DFT results

With HSE06 hybrid DFT, we obtain for B7N3P3As in Imm2, No. 44 (at 4 GPa) a longest distance from P to its first shell of neighbours of 1.891 Å and a change in volume of -1.692 %.

With HSE06 hybrid DFT, we obtain for InGa5P2As4 in Pm, No. 6 (biaxially strained by +2.4% in the (001) plane) a longest distance from P to its first shell of neighbours of 2.564 Å and a strain normal to the (001) plane of -1.051 %.

With r2SCAN meta-GGA, we obtain for Ga5N2P2As in Imm2 (-2% uniaxial strain along [010]) a longest distance from P to its first shell of neighbours of 2.311 Å and a mean transverse strain of 0.530 %.

Calculations on GaAl5P4As2 in Cm, No. 8 (biaxially strained by -1% in the (001) plane) with r2SCAN meta-GGA yield a longest distance from P to its first shell of neighbours of 2.387 Å and a strain normal to the (001) plane of 0.760 %.